Within LDA, Ni2MnGa [I4/mmm] is found to have a mean density of states in a window of roughly ±0.2 eV centred on EF of 0.630 states/eV per atom, a mean Fermi velocity ⟨vF⟩ of 3.189 10⁵ m/s, a spin polarisation near the Fermi level of -20.28 % and a maximum local spin moment of 3.064 μB. When Ni2MnGa (Fm-3m) is measured, the ordered moment is 3.05 μB (for Mn, 220 K, powder neutron diffraction).